Calculations on the (0001) surface of Au2In3 (P63/mmc) (6.6 Å film) with DFT (PBEsol) yield a surface energy of 0.65 J/m2.
Calculations on the (001) surface of NaCl-type USb (9.1 Å thick) with DFT (LDA) yield a surface energy of 1.00 J/m2.
With rev-vdW-DF2, we obtain for a Vac_P[0] center (next to 6 Ru and 3 Zr) in P1 Ru1 Zr1 (#157) (27-atom supercell) a near-Fermi-level density of states (DOS, window half-width ≈ 0.4 eV) of 0.481 states/eV per atom.
Calculations on Al4 As2 Ga1 Sb3 (#8) with HISS+SOC yield a theoretical minimum direct band gap of 1.552 eV.